{"formula": "rhombohedral Ba₂NiTeO₆", "sg": "#166", "xc": "r2SCAN+U", "theoretical density [g/cm^3]": 6.61}
{"formula": "BaNiPtIn2", "sg": "P4/nmm", "xc": "DFT-r2SCAN", "theoretical density [g/cm^3]": 8.79}